First-principles data

Calculations on the B2 cobalt aluminide(110) surface (12.1 Å film) with DFT-PBE yield a surface energy γ of 2.13 J/m2. Calculations on the neutral Fe vacancy (V_Fe) in CsCl-type CoFe (32-atom cell, Co-rich) with DFT-PBE yield a formation energy E_f of 1.60 eV. With DFT (r2SCAN), we obtain for the neutral Nb vacancy (V_Nb) in Li2 Nb1 O6 Ta1 (space group R3, #146) (40-atom cell) a computed maximum gap around the Fermi energy of 1.757 eV and a computed energy gap between occupied and unoccupied states of 0.000 eV. With revTPSS, we obtain for the neutral vanadium vacancy (Vac_V) in 211 MAX phase vanadium aluminum carbide (32-atom cell) a mean density of states in a window of roughly ±0.4 eV centred on E_F of 0.544 states/eV per atom. Calculations on Ag-site Hg (Hg_Ag) in Ag1 C1 Cd2 Cl1 (space group Pm, #6) (1 in 6) with SevenNet-0 (machine-learned potential) (remark: doubtful) yield a ΔE_sub of -0.10 eV. Calculations on the cadmium silicon phosphide(11-20) surface (space group R3m, #160) (3.9 Å film) with SevenNet-0 (machine-learned potential) yield a surface energy γ of 0.20 J/m2. Calculations on a neutral P-on-Al antisite in In2Al2As3P (space group Fmm2) (40-atom cell) with PBE0 yield a computed maximum gap around the Fermi energy of 1.654 eV and a computed energy gap between occupied and unoccupied states of 1.654 eV. With revPBE, we obtain for the Cd1 Hg1 S1 Te1(11-20) surface (space group R3m, #160) (8.7 Å film) (remark: doubtful: it includes the strain energy of another functional's geometry) a surface energy γ of 0.02 J/m2. As measured, BaN2 (C2/c) has a formation enthalpy of -41 kcal/mol, or -0.593 eV/atom (298 K). With PET-OMAD-S (machine-learned potential), we obtain for BaN2 (space group C2/c) a ΔH_f of -0.67 eV atom⁻¹. Calculations on neutral antisite Ga on the Te sublattice (Ga_Te) (site 1 of 3) in Ga4 Se1 Te3 (space group P3m1, #156) (under +2.25% of biaxial strain in the (0001) plane, 32-atom cell, from the pure elements) with PBE+D3(BJ) yield a formation energy E_f of 2.02 eV. Calculations on L12 PtAu3 with SevenNet-0 (machine-learned potential) yield an atomic volume of 17.4 Å^3/atom. With DFT-PBEsol, we obtain for a (010) film of TiRuO4 (about 13 Å thick ({110} on the underlying tetragonal axes)) a mean density of states in a window of roughly ±0.2 eV centred on E_F of 0.554 states/eV per atom, a spin polarization near E_F of -12.46 % and a maximum spin magnetic moment on a single atom of 0.378 Bohr magnetons. With PET-OMat-S (machine-learned potential), we obtain for Hf5CPN3 (space group Cm) a B_0 of 216 GPa. With r2SCAN+SOC, we obtain for the (010) surface of Cs2ZrPAs (space group Immm) (10.7 Å film) a mean density of states in a window of roughly ±0.2 eV centred on E_F of 0.868 states/eV per atom. Calculations on S substituting for Sb in SrCuSb (space group P63/mmc) (1 in 8) with DFT-PBEsol (remark: doubtful) yield a ΔE_sub of -0.13 eV. Calculations on Al1 Ga1 P1 Sb1 (space group P3m1, #156) with DFT-PBE yield an atomic volume of 25.1 Å^3/atom. In experiments on Fe (bcc, Im-3m), the mean surface energy is 2.1 J/m². Calculations on the bcc iron(001) surface (space group Im-3m, #229) (12.7 Å film) with DFT-PBE yield a surface energy γ of 2.57 J/m2. With DFT (LDA), we obtain for the 3C-silicon carbide(110) surface (10.8 Å film, hydrogen-capped) a valence band maximum below the vacuum level of 5.05 eV. Calculations on the (100) surface of TiMoSi2 (space group Pmn21) (5.9 Å film) with DFT (r2SCAN) yield a mean density of states in a window of roughly ±0.2 eV centred on E_F of 0.694 states/eV per atom. As measured, Ag (Fm-3m) has a mean surface energy of 1.14 J/m². Calculations on the silver(0001) surface (space group R-3m, #166) (21.3 Å film) with r2SCAN+D4 yield a surface energy γ of 1.12 J/m2. With HSE06@PBE, we obtain for the Br1 K1 O3(11-20) surface (space group R3m, #160) (6.0 Å film) a computed band-gap energy of 6.29 eV. Calculations on the C2 Nb1 Si1 Ta2(110) surface (space group I4mm, #107) (8.7 Å film) with r2SCAN+rVV10 (remark: doubtful: it includes the strain energy of another functional's geometry) yield a surface energy γ of 1.96 J/m2. With DFT-PBEsol, we obtain for a sheet of In2SeS (remark: doubtful) a valence band maximum below the vacuum level of 6.28 eV. Calculations on Ge2 N4 Sn1 (space group P21/m, #11) with SCAN yield a CBM effective mass of 0.20 mₑ.